Computed values

* monoclinic Bi3In2Ca2 [C2/m, no. 12], (001) facet, d_slab = 10.5 Å: HSE03 computed energy band gap 0.00 eV